First-principles data

CaLaIrGa (Amm2) / AM05+SOC / calculated energy band gap 0.0 eV